When the (001) surface plane of Sr2Cu(PO4)2 (C2/m, No. 12) (O termination above O and Sr, from the bulk band edges) is calculated with r2SCAN meta-GGA, the ionization potential is 6.22 eV.

We ran r2SCAN with HSE06 band edges on a Sr self-interstitial (Sr_i) in β-Sr2SiO4 (at the defect's most favorable μ limit) (remark: further charges may be stable) and found that its formation energy with Fermi level at valence band top (charge +2) is -3.72 eV, its formation energy with Fermi level at valence band top (charge +1) is 1.51 eV and its formation energy with Fermi level at valence band top (charge 0) is 7.26 eV.